HSE06 run on BeZn4Se3Te2 (Imm2), Al substituting for Zn (site 2 of 4), 1 in 12 finished: substitution energy E_sub = 1.63 eV
SevenNet-0 (machine-learned potential) run on rock-salt ZrN (Fm-3m), Sb substituting for Zr, 1 in 16 finished: substitution energy E_sub = 6.06 eV
HSE06 run on ScRh4 (C2/m), Lu substituting for Sc, 1 in 6 (remark: doubtful: it includes the strain energy of another functional's geometry) finished: substitution energy E_sub = 0.45 eV
PBEsol run on HfTaVC2 (#160), B(C) (next to 3 Ta and 3 V), 1 in 14 finished: substitution energy E_sub = 0.45 eV
r²SCAN run on HfZr2Se3Te3 (#156), S(Te) (site 3 of 3), 1 in 12 (remark: doubtful: it includes the strain energy of another functional's geometry) finished: substitution energy E_sub = -1.22 eV
r²SCAN run on LiAuP2 (#12), Cd(Au), 1 in 12 (remark: doubtful) finished: substitution energy E_sub = 0.76 eV
PBEsol run on Ba2BiTaO6 (R-3), Co substituting for Bi, 1 in 4 (remark: doubtful) finished: substitution energy E_sub = 1.88 eV
r²SCAN run on CaNi4B (#191), Ga(B), 1 in 6 finished: substitution energy E_sub = 1.26 eV
r²SCAN run on TiWAl6 (C2/m), Hf substituting for Ti, 1 in 6 finished: substitution energy E_sub = 0.30 eV
PBEsol run on A15 Nb3Sn, Ti(Nb), 1 in 24 (remark: doubtful: the cells may differ in a second way, such as a distortion that only some of them made, so their differences needn't come from the stated change) finished: substitution energy E_sub = -0.15 eV
HSE06 run on HfCo4Ag (#216), Pb(Ag), 1 in 4 (remark: doubtful: it includes the strain energy of another functional's geometry) finished: substitution energy E_sub = -0.29 eV
PET-MAD-S 1.6 (machine-learned potential) run on LaPt2PdSi2 (#12), Al(Pt), 1 in 8 finished: substitution energy E_sub = 1.22 eV
PBEsol run on Ti7WC6N2 (Pm), Mo substituting for Ti (site 1 of 7), 1 in 14 finished: substitution energy E_sub = 1.74 eV
r²SCAN run on Zr6C5 (#12), N(C) (site 1 of 3), 1 in 15 finished: substitution energy E_sub = -1.99 eV
PBEsol run on Sc5Ga3 (#12), Hf(Sc) (site 3 of 4), 1 in 20 finished: substitution energy E_sub = 0.24 eV
optB88-vdW run on BiTaO4 (P-1), Sr substituting for Ta (site 1 of 2), 1 in 4 (remark: doubtful: it includes the strain energy of another functional's geometry) finished: substitution energy E_sub = 6.35 eV
PBEsol run on V5Mo (#164), Nb(V) (site 1 of 3), 1 in 30 finished: substitution energy E_sub = 0.28 eV
GAM run on RhCo3Sb12 (#148), Bi(Sb) (next to 1 Co, 1 Rh and 2 Sb), 1 in 24 finished: substitution energy E_sub = 0.41 eV
vdW-DF-cx run on AgZn2AlTe4 (#121), Ga(Al), 1 in 4 (remark: doubtful: it includes the strain energy of another functional's geometry) finished: substitution energy E_sub = 0.34 eV
SG4 run on La13Zn2 (#2), Au(Zn), 1 in 4 (remark: doubtful: it includes the strain energy of another functional's geometry) finished: substitution energy E_sub = -0.90 eV
PET-OMAD-S (machine-learned potential) run on In3Ga3P2Sb4 (#8), Cd(In) (site 1 of 3), 1 in 9 finished: substitution energy E_sub = 0.37 eV
HSE06 run on HfMoSb4 (#8), Bi(Sb) (next to 3 Hf and 2 Mo), 1 in 32 finished: substitution energy E_sub = 0.60 eV
MACE-MPA-0 (machine-learned potential) run on Ba2LaRuO6 (R-3), Pt substituting for Ru, 1 in 4 (remark: not the ground state) finished: substitution energy E_sub = 1.40 eV
MACE-MPA-0 (machine-learned potential) run on SrY2O4 (#63), Ba(Sr), 1 in 4 finished: substitution energy E_sub = 0.62 eV
optB86b-vdW run on InGa6As7 (#8), Bi(As) (site 5 of 7), 1 in 21 (remark: doubtful: it includes the strain energy of another functional's geometry) finished: substitution energy E_sub = 0.98 eV
PET-MAD-S 1.6 (machine-learned potential) run on NbW3S7Se (P3m1), Br substituting for Se, 1 in 4 (remark: doubtful: it includes the strain energy of another functional's geometry) finished: substitution energy E_sub = -0.54 eV
HSE06 run on Ga8PAs6Sb (#6), Sn(As) (site 6 of 6), 1 in 12 (remark: doubtful: it includes the strain energy of another functional's geometry) finished: substitution energy E_sub = 1.98 eV
SevenNet-l3i5 (machine-learned potential) run on D019 MoCo3, vanadium at the Co position, 1 in 18 finished: substitution energy E_sub = 0.16 eV
vdW-DF2 run on rock-salt InN (#225), Te(In), 1 in 16 finished: substitution energy E_sub = 1.86 eV
MACE-MPA-0 (machine-learned potential) run on LuSbI6 (C2), Br substituting for I (site 3 of 3), 1 in 24 (remark: doubtful: it includes the strain energy of another functional's geometry) finished: substitution energy E_sub = -0.54 eV
r²SCAN+D3(BJ) run on TiSi2C3 (Cm), Al substituting for Si (site 1 of 4), 1 in 16 (remark: doubtful: the cell isn't fully relaxed) finished: substitution energy E_sub = 1.45 eV
r²SCAN run on ordered Sn0.125Si0.875 (#25), P(Si) (site 4 of 7), 1 in 28 (remark: doubtful) finished: substitution energy E_sub = 0.40 eV